Calculated properties

We ran PBE0-D3(BJ)//ωB97X-D3(BJ) on the product complex of MoF5 + Al(N(CH3)2)3 = Mo(N(CH3)2)F4 + Al(N(CH3)2)2F (gas-phase ligand exchange) (doublet) (remark: not checked against measurements) and found that its enthalpy relative to the separated reactants at 298 K is -323.0 kJ mol⁻¹.
When the splitting of Ta(CH3)3Cl2* into Ta(CH3)2Cl2* and CH3* on the silicon-terminated (10-12) face of TaSi2 already carrying 6.5 adsorbed iodine atoms per square nanometer (1.53 nm² cell) is calculated with harmonic transition-state theory on RPBE//rev-vdW-DF2 (remark: the surface itself rearranges; an adsorbed state may be short-lived; the layer rearranges into a higher form than its reference, and a lower one may exist; the search may have missed a lower arrangement of the layer; only an estimate, as no saddle converged; may be too fast, as any rise to the separated fragments isn't counted; the reactant is unbound in this method, so this means little), the log10 of the rate constant of the forward reaction in s⁻¹ at 200 °C is -19.8, the log10 of the rate constant of the forward reaction in s⁻¹ at 300 °C is -14.6 and the log10 of the rate constant of the forward reaction in s⁻¹ at 400 °C is -11.0.
When B on Si's site next to Mg on Si's site in 4H-SiC in P63mc (4H polytype, charge -2, spin 1/2, on the quasi-cubic site of Si and the quasi-cubic site of Si, about C1 symmetry, nucleus: Mg with 4 C at 2.07 to 2.20 Å, part of the defect, 2.2 Å from the atom with the most spin) is calculated with HSE06 hybrid DFT (remark: the isotropic part lacks core polarization), the principal value of A(²⁵Mg) with the lowest magnitude is 3.05 MHz, the ²⁵Mg principal hyperfine coupling constant of intermediate magnitude is 3.07 MHz and the largest-magnitude principal value of the ²⁵Mg hyperfine tensor is -7.30 MHz.
We ran r2SCAN ΔSCF on r2SCAN+rVV10 geometries on an O atom (bonded to H and C, and to La of the surface; accepting 2 H bonds from O, donating an H bond to O) of intact adsorbed iPrOH on hydroxylated hexagonal La2O3(0001) (10.0 OH/nm²) (coverage 0.83 per nm²) (remark: not checked against measurements; one of several forms of this termination; the surface is metastable, as it has a lower form) and found that its initial-state part of the O 1s shift (relative to O bonded to H and C in gaseous iPrOH) is -0.71 eV.
We ran r2SCAN+rVV10 on rescaled r2SCAN geometries on B trapped at a vacancy of N in MoN in Pnma (B next to 6 Mo, including the vacancy's formation, B taken from α-rhombohedral B, removed N referred to the pure element) (remark: not checked against measurements; the defect's cell may have distorted, which slightly raises its energy) and found that its solution energy without ZPE correction is 1.35 eV.
We ran harmonic transition-state theory on RPBE//rev-vdW-DF2 on the reaction Ru(C2H5)Cp(CO)2* + O* → Ru(cyclo[CCHCHCHCH])(C2H5)(CO)2* + OH* on Ru(10-15) (remark: an adsorbate's ring lies on the surface, and has nearly left its metal) and found that its log10 of the reverse rate coefficient in s⁻¹ per surface site at 300 °C, for unit coverages of the reacting species is -6.3.
When a Cl atom (bonded to Al, and to Ta of the surface) of intact adsorbed AlMe2Cl on structurally distorted (100)-oriented cubic TaN with a bare surface (coverage 0.65 per nm²) is calculated with RPBE ΔSCF on r2SCAN+rVV10 geometries (remark: not checked against measurements; the thin slab distorts; the surface is metastable, as it has a lower form; the slab is probably too thin, so it may be 0.4 eV off), the core-level Cl 2p3/2 binding-energy shift (relative to Cl bonded to Al in gaseous AlMe2Cl, after adding the adsorbate-free surface's work function) is -1.88 eV.
When interstitial Si in galena (PbS) in Fm-3m is calculated with r2SCAN+rVV10 with HSE06 band edges (remark: a further charge may be stable; a lower state may be missing; this method missed its lab check), the q_max (stable charge states) is 4 e and the lowest value of q among the stable charge states is 0.00 e.
We ran DLPNO-CCSD(T)/CBS//B3LYP-D4 plus ωB97M-V/SMD solvation on the conversion of H2O + Hf(OH)3(NHHf(OH)3) to Hf(OH)3(NH2) + Hf(OH)4 in water (undissociated molecules at 1 mol/L in pure water, no explicit solvent) (remark: checked against only a few measurements) and found that its free energy of reaction ΔG_r (T = 25 °C) is -59.2 kJ mol⁻¹.
When Pca2₁ HfO2 with 6.25% Lu on cation sites, compensated by vacancies on 1.56% of O sites (clamped to the polar phase's (001) plane at -2% biaxial strain, in its own lowest orientation, one quasi-random Hf30Lu2O63 cell) is calculated with r2SCAN meta-GGA (remark: not checked against measurements), the relative energy (polar Pca2_1 film = 0) is -24.2 meV per formula unit.
We ran PBE0-D3(BJ)//ωB97X-D3(BJ) on the gas-phase dissociative electron attachment e⁻ + CrO2H(NMe2) → CrO2(NMe2) + H⁻ (remark: not checked against measurements; the double hybrid and the other functionals disagree) and found that its minimum energy thermochemically required for the reaction at 0 K is 1.58 eV.
When a shorted capacitor of polar (Pca21) Hf0.5Zr0.5O2 (001) between O-ended RuO2(100) electrodes (8 cation planes thick, ordered alloy, rutile RuO2 strained to fit the film, abrupt single-domain model, polarization counted from cubic fluorite, with 1/2 H added for each outermost cation at its top interface, polarized toward the top interface) is calculated with spin-polarized r2SCAN+rVV10 on geometries relaxed without spin (remark: the same calculation in HSE06 missed its lab check; an electrode reconstructed; sensitive to spin), the electron barrier Φ_e at the interface with negative bound polarization charge is 3.60 eV, the n-type SBH (polarization into the interface) is 2.14 eV, the hole barrier Φ_h at the interface with negative bound polarization charge is 1.00 eV and the p-type SBH (polarization into the interface) is 2.46 eV.